Simulation summary

Q: What does r2SCAN-D4//ωB97X-D3(BJ) give for the gas-phase dissociation ZrF4(PMe3) → ZrF4 + PMe3 (remark: not checked against measurements)?
A: The bond dissociation energy at 0 K is 0.85 eV.